Compound	Symmetry	Case	Theory	Result
monoclinic C$_{7}$H$_{5}$IO$_{2}$	#4	under an applied pressure of 1.5 GPa	rMGGAC	computed bandgap energy 2.4 eV
FeNi5	Cmmm	-	DFT-PBEsol	enthalpy of formation -0.1 eV/atom